Computed values

Within HSE, an O vacancy holding one H (charge 0; as H on metal; the missing O was bonded to 1 Ga and 2 Zn; nearest metals Zn at 1.6 Å, Zn at 1.8 Å, Ga at 2.2 Å, Zn at 3.3 Å and Ga at 3.3 Å) in a-InGaZnO$_4$ (low density, 5.53 g/cc) (remark: not checked against measurements; a learned potential made the glass) is found to have an energy with respect to the mean of the two adjacent charge states (positive means this state is never stable) of 1.18 eV.
Within HSE, an O vacancy (charge +1; the missing O was bonded to 1 In, 1 Ga and 2 Zn; nearest metals Zn at 1.9 Å, Zn at 1.9 Å, Ga at 2.0 Å, In at 2.4 Å and In at 3.3 Å) in amorphous indium gallium zinc oxide with an atomic ratio of In:Ga:Zn = 2:3:1 (remark: not checked against measurements; a learned potential made the glass; the structure isn't a minimum in HSE06) is found to have an energy with respect to the mean of the two adjacent charge states (positive means this state is never stable) of 0.95 eV.
Within HSE, an O vacancy with one H 3.1 Å away (charge 0; as H on metal; the missing O was bonded to 2 Ga and 1 Zn; the metals nearest to the vacant site are In at 1.9 Å, Zn at 2.2 Å, Ga at 2.7 Å, In at 3.0 Å and Ga at 3.1 Å) in amorphous In-Ga-Zn oxide (In:Ga:Zn = 1:1:2) (remark: not checked against measurements; a learned potential made the glass; it may ionize in a larger cell) is found to have an energy with respect to the mean of the two adjacent charge states (positive means this state is never stable) of 0.40 eV.
Within HSE, an O vacancy (charge +1; the missing O was bonded to 3 Ga; nearest metals Ga at 1.8 Å, Ga at 2.1 Å, Ga at 3.0 Å, Zn at 3.1 Å and Ga at 3.5 Å) in amorphous In-Ga-Zn oxide (In:Ga:Zn = 1:4:1) (remark: not checked against measurements; a learned potential made the glass) is found to have an energy with respect to the mean of the two adjacent charge states (positive means this state is never stable) of 0.84 eV.